- gallium nitride (GaN), Cd_Ga–Zn_Ga, charge 0, spin 1, about C1 symmetry, nucleus: Ga with 4 N at 1.93 to 1.95 Å, 1.93 Å from the atom with the most spin, mean of 2 alike: r2SCAN on HSE06 geometries (remark: the isotropic part lacks core polarization; in a test radical the isotropic part was over 25% off the all-electron value) gallium-69 contact hyperfine constant -45.7 MHz, anisotropic part (A∥ − a_iso)/2 of the ⁶⁹Ga hyperfine interaction -0.85 MHz